formula, symmetry, system, functional, result
La3Cu2Ge3, #63, -, r²SCAN, bare intraband plasma frequency ħω_p 1.95 eV; lowest bare plasma energy over all polarisations 1.38 eV; lowest plasmon frequency 13.39 eV; solar absorptance αs (opaque) 52 %; luminous transmittance of a 10 nm thick film 29 %; hyperbolic window width 0.00 eV
Zr3RhPt2ZnIn2, #38, -, r²SCAN, volume per atom 18.6 Å3/atom
InNbF6, Fm-3m, -, r²SCAN shifted to the HSE06 gap, long-wavelength limit of the optical refractive index n∞ 1.49; high-frequency dielectric constant ε∞ 2.23; refractive index n (λ = 589 nm) 1.52; Vd 27; absorption threshold for vertical transitions at α = 1 μm⁻¹ 4.10 eV; calculated optical absorption onset relative to Eg 0.16 eV
Tb2S3, Pnma, -, r²SCAN, mean Bader effective charge QB of Tb 1.95 e; mean Bader effective charge QB of S -1.30 e
NiPt6Zn5, #71, -, r²SCAN, ⟨V_Bader⟩(Ni) 10.3 Å^3; ⟨V_Bader⟩(Pt) 17.9 Å^3; ⟨V_Bader⟩(Zn) 10.0 Å^3
C16H11ClN2OS2, #2, -, r²SCAN+rVV10, electron effective mass along a direction 11° from [100] 4.0 m_0; electron m* at 10° relative to [111] 11 m_0; electron m* at 19° relative to [11−1] 38 m_0
Sr4Ir2Zn3, #12, Mössbauer hyperfine parameters of 193Ir, r²SCAN, δ(Ir) relative to metallic Ir 0.90 mm/s
KTl3U2Te6, C2/m, -, r²SCAN+rVV10, number of 5f electrons per uranium atom in filled states 2.9; barycentre of the filled part of the U 5f band referenced to the valence band edge Ev -0.64 eV; number of 5s electrons per tellurium atom in filled states 1.7; barycentre of the filled part of the Te 5s band referenced to the valence band edge Ev -10.42 eV; number of 5p electrons per tellurium atom in filled states 4.4; barycentre of the filled part of the Te 5p band referenced to the valence band edge Ev -1.91 eV
Ca2PdAs2, #12, -, r²SCAN, interband contribution to ε2 at 0.5 eV 1.6; interband contribution to ε2 at 0.75 eV 1.5; interband contribution to ε2 at 1 eV 8.0; interband contribution to ε2 at 1.25 eV 8.0; interband contribution to ε2 at 1.5 eV 11; interband contribution to ε2 at 2 eV 12
Ba3Sr4In, #123, -, r²SCAN, mean Bader effective charge QB of Ba 0.31 e; mean Bader effective charge QB of Sr 0.25 e; mean Bader effective charge QB of In -1.92 e
Hf4TaC5, #87, -, r²SCAN, elastic modulus c16 10.6 GPa
Pt8Cu2In, #12, -, r²SCAN, magnitude of e²qQ/h at the In site 60.9 MHz; highest NQR transition frequency for In 10.1 MHz
KLiCdSe2, #156, -, r²SCAN+rVV10, number of 3p electrons per potassium atom in filled states 6.0; barycentre of the filled part of the K 3p band referenced to the valence band edge Ev -13.19 eV; number of 4d electrons per cadmium atom in filled states 10; barycentre of the filled part of the Cd 4d band referenced to the valence band edge Ev -7.91 eV; number of 4p electrons per selenium atom in filled states 5.3; barycentre of the filled part of the Se 4p band referenced to the valence band edge Ev -1.47 eV
CsN3S2O4, #14, -, r²SCAN, elastic modulus c44 7.7 GPa; elastic modulus c55 6.0 GPa; elastic modulus c66 7.3 GPa; elastic modulus c15 0.8 GPa; elastic modulus c25 -0.8 GPa; elastic modulus c35 0.6 GPa
Sc2SeS2, Immm, -, r²SCAN shifted to the HSE06 gap, na(589 nm) 3.09; nb(589 nm) 2.81; nc(589 nm) 2.97
SrIn2Ge2, #164, -, r²SCAN, real part of the dielectric function at 633 nm 17; imaginary part of the dielectric constant at a wavelength of 633 nm 20